Calculated properties

BiSn2Se3Br (Cm) / hybrid DFT (HSE06) / calculated minimum vertical gap between the valence and conduction bands: 1.02 eV